DFT results

| Formula | Space group | Method | Result |
|---|---|---|---|
| K2CaMgAs2 | P-4m2 | HSE06 | calculated minimum direct energy gap 2.03 eV; calculated band gap including spin-orbit coupling 1.91 eV |
| YWB₃ | P2₁/m, no. 11 | r2SCAN | heat of formation -0.6 eV/atom |
| half-Heusler GdPdBi | - | r²SCAN+rVV10 | convex hull distance ΔE_hull 0.0 meV/atom; atomisation energy per atom 4.78 eV/atom; mass density 10.47 g cm⁻³; ΔE_f with SOC -0.990 eV/atom |
| Ba₂Bi | Pnma, no. 62 | r²SCAN+rVV10 | ω_p 0.46 eV; root-mean-square Fermi velocity 2.19 ×10⁵ m/s; resistivity–mean free path product (ρλ) 553 ×10⁻¹⁶ Ω m²; plasma frequency along the direction where it is lowest 0.41 eV; ω_p,max 0.50 eV; figure of merit ρλ along the optimal transport axis 476 ×10⁻¹⁶ Ω m² |